First-principles data

wurtzite ZnO (P63mc), Mg on Zn's site next to a vacancy of Zn, charge +1, spin 3/2, about Cs symmetry, nucleus: O with 3 Zn at 2.00 to 2.01 Å, with the most spin, mean of 2 alike | PBEsol on HSE06 geometries | ¹⁷O hyperfine coupling (A$_{xx}$ + A$_{yy}$ + A$_{zz}$)/3: -5.89 MHz | ¹⁷O axial hyperfine parameter b with A∥ = a + 2b: -17.8 MHz | C$_Q$(¹⁷O): -2.52 MHz | Voronoi atomic spin population ρ: 0.431 electrons
A-type La$_2$O$_3$, C$_{\mathrm{La}}$, charge +3, spin 1, about C1 symmetry, nucleus: O with 4 La at 2.34 to 2.43 Å, 6.4 Å from the atom with the most spin | PBEsol on HSE06 geometries (remark: a lower, rearranged state exists; not fully relaxed) | ¹⁷O hyperfine coupling (A$_{xx}$ + A$_{yy}$ + A$_{zz}$)/3: -2.31 MHz | ¹⁷O axial hyperfine parameter b with A∥ = a + 2b: -5.84 MHz | C$_Q$(¹⁷O): -1.43 MHz | Voronoi atomic spin population ρ: 0.075 electrons
ordered Hf$_{0.5}$Zr$_{0.5}$O$_2$ (Pc), La$_{\mathrm{Hf}}$, polar orthorhombic phase, Hf and Zr in alternate (001) planes, charge +2, spin 3/2, about C1 symmetry, nucleus: O with 2 Zr at 2.09 to 2.12 Å, 1 O at 2.25 Å and 1 La at 2.43 Å, 4.38 Å from the atom with the most spin | PBEsol on HSE06 geometries (remark: a lower, rearranged state exists; the defect's images may have set the spin's place) | ¹⁷O hyperfine coupling (A$_{xx}$ + A$_{yy}$ + A$_{zz}$)/3: -12.1 MHz | ¹⁷O axial hyperfine parameter b with A∥ = a + 2b: -19.1 MHz | C$_Q$(¹⁷O): -5.77 MHz | Voronoi atomic spin population ρ: 0.380 electrons
monoclinic ZrO2 (P21/c), Si on Zr's site, charge +1, spin 1/2, about C1 symmetry, nucleus: O with 2 Zr at 2.08 to 2.12 Å and 1 O at 2.38 Å, with the most spin | DD-PBE0 on HSE06 geometries | ¹⁷O hyperfine coupling (A$_{xx}$ + A$_{yy}$ + A$_{zz}$)/3: -40.4 MHz | ¹⁷O axial hyperfine parameter b with A∥ = a + 2b: -119 MHz | C$_Q$(¹⁷O): -13.2 MHz | Voronoi atomic spin population ρ: 0.793 electrons
monoclinic HfO$_2$, Ni$_{\mathrm{i}}$, charge +3, spin 1/2, about C1 symmetry, nucleus: O with 1 Ni at 1.83 Å and 3 Hf at 2.18 to 2.22 Å, 1.83 Å from the atom with the most spin, the lower in isotropic coupling's size of 2 such | PBEsol on HSE06 geometries | ¹⁷O hyperfine coupling (A$_{xx}$ + A$_{yy}$ + A$_{zz}$)/3: -2.18 MHz | ¹⁷O axial hyperfine parameter b with A∥ = a + 2b: 2.47 MHz | C$_Q$(¹⁷O): -5.65 MHz | Voronoi atomic spin population ρ: 0.007 electrons
sapphire (Al$_2$O$_3$), nearest-neighbor H$_{\mathrm{i}}$–Cl$_{\mathrm{O}}$ pair, charge +1, spin 1/2, about C1 symmetry, nucleus: O with 4 Al at 1.84 to 1.98 Å and 1 H at 2.01 Å, 2.01 Å from the atom with the most spin | PBEsol on HSE06 geometries (remark: this charge is never the stable one) | ¹⁷O hyperfine coupling (A$_{xx}$ + A$_{yy}$ + A$_{zz}$)/3: -32.7 MHz | ¹⁷O axial hyperfine parameter b with A∥ = a + 2b: -9.21 MHz | C$_Q$(¹⁷O): 1.90 MHz | Voronoi atomic spin population ρ: 0.053 electrons
alpha-quartz SiO$_2$, nearest-neighbor V$_{\mathrm{O}}$–As$_{\mathrm{Si}}$ pair, charge 0, spin 1/2, about C1 symmetry, nucleus: O with 1 Si at 1.60 Å and 1 As at 1.78 Å, 4.56 Å from the atom with the most spin | PBEsol on HSE06 geometries | ¹⁷O hyperfine coupling (A$_{xx}$ + A$_{yy}$ + A$_{zz}$)/3: -92.9 MHz | ¹⁷O axial hyperfine parameter b with A∥ = a + 2b: -11.8 MHz | C$_Q$(¹⁷O): -6.26 MHz | Voronoi atomic spin population ρ: 0.077 electrons
indium gallium zinc oxide InGaZnO$_4$ (P2/m), nearest-neighbor V$_{\mathrm{Zn}}$–Mg$_{\mathrm{Zn}}$ pair, Ga and Zn ordered in rows, charge -1, spin 1/2, about C1 symmetry, nucleus: O with 3 In at 2.09 to 2.10 Å, 3.08 Å from the atom with the most spin | PBEsol on HSE06 geometries (remark: this charge is never the stable one) | ¹⁷O hyperfine coupling (A$_{xx}$ + A$_{yy}$ + A$_{zz}$)/3: -11.9 MHz | ¹⁷O axial hyperfine parameter b with A∥ = a + 2b: -19.1 MHz | C$_Q$(¹⁷O): 1.89 MHz | Voronoi atomic spin population ρ: 0.127 electrons
Si2N2O (Cmc21), O on N's site next to a vacancy of N, charge -1, spin 1/2, about C1 symmetry, nucleus: O with 2 Si at 1.63 to 1.65 Å, part of the defect, 2.59 Å from the atom with the most spin | r²SCAN on HSE06 geometries (remark: in a test radical the isotropic part was over 25% off the all-electron value) | ¹⁷O hyperfine coupling (A$_{xx}$ + A$_{yy}$ + A$_{zz}$)/3: -27.5 MHz | ¹⁷O axial hyperfine parameter b with A∥ = a + 2b: -1.80 MHz
α-quartz GeO$_2$ (P3$_1$21), N$_{\mathrm{O}}$, charge 0, spin 1/2, about C1 symmetry, nucleus: O with 2 Ge at 1.74 to 1.75 Å, 2.98 Å from the atom with the most spin | HSE06 | ¹⁷O hyperfine coupling (A$_{xx}$ + A$_{yy}$ + A$_{zz}$)/3: -0.32 MHz | ¹⁷O axial hyperfine parameter b with A∥ = a + 2b: -3.29 MHz | C$_Q$(¹⁷O): -7.59 MHz | EFG asymmetry (V$_{xx}$ − V$_{yy}$)/V$_{zz}$: 0.60 | Voronoi atomic spin population ρ: 0.016 electrons | N$_p$↑ − N$_p$↓ in the atom's PAW sphere: 0.015 electrons
rutile SnO$_2$ (P4$_2$/mnm), nearest-neighbor H$_{\mathrm{i}}$–N$_{\mathrm{O}}$ pair, charge +1, spin 1/2, about Cs symmetry, nucleus: O with 1 H at 0.98 Å and 3 Sn at 2.16 to 2.24 Å, 2.72 Å from the atom with the most spin | HSE06 (remark: a lower, rearranged state exists) | ¹⁷O hyperfine coupling (A$_{xx}$ + A$_{yy}$ + A$_{zz}$)/3: 5.37 MHz | ¹⁷O axial hyperfine parameter b with A∥ = a + 2b: -0.38 MHz | C$_Q$(¹⁷O): -4.77 MHz | EFG asymmetry (V$_{xx}$ − V$_{yy}$)/V$_{zz}$: 0.29 | Voronoi atomic spin population ρ: -0.004 electrons | s-projected spin magnetization within the atom's PAW sphere: -0.001 electrons
β-Ga$_2$O$_3$ (C2/m), N$_{\mathrm{i}}$, charge +1, spin 1, about Cs symmetry, nucleus: O with 4 Ga at 1.89 to 2.10 Å, 2.81 Å from the atom with the most spin, mean of 2 alike | PBEsol on HSE06 geometries | ¹⁷O hyperfine coupling (A$_{xx}$ + A$_{yy}$ + A$_{zz}$)/3: -5.32 MHz | ¹⁷O axial hyperfine parameter b with A∥ = a + 2b: -2.64 MHz | C$_Q$(¹⁷O): -2.60 MHz | Voronoi atomic spin population ρ: 0.032 electrons
tetragonal SrTiO3 (I4/mcm), Al on Ti's site, charge +1, spin 1, about C1 symmetry, nucleus: O with 2 Ti at 1.90 to 2.04 Å and 2 Sr at 2.67 to 2.72 Å, 2.72 Å from the atom with the most spin, mean of 2 alike | DD-PBE0 on HSE06 geometries (remark: some of the distortion may be the host's own) | ¹⁷O hyperfine coupling (A$_{xx}$ + A$_{yy}$ + A$_{zz}$)/3: -3.44 MHz | ¹⁷O axial hyperfine parameter b with A∥ = a + 2b: -5.09 MHz | C$_Q$(¹⁷O): -1.41 MHz | Voronoi atomic spin population ρ: 0.060 electrons
rutile TiO$_2$ (P4$_2$/mnm), V$_{\mathrm{Ti}}$, charge -1, spin 1/2, about C1 symmetry, nucleus: O with 1 O at 1.30 Å and 2 Ti at 2.14 to 2.37 Å, 1.3 Å from the atom with the most spin | r²SCAN on HSE06 geometries (remark: this charge is never the stable one; the state is in doubt; in a test radical the isotropic part was over 25% off the all-electron value) | ¹⁷O hyperfine coupling (A$_{xx}$ + A$_{yy}$ + A$_{zz}$)/3: -54.7 MHz | ¹⁷O axial hyperfine parameter b with A∥ = a + 2b: -67.8 MHz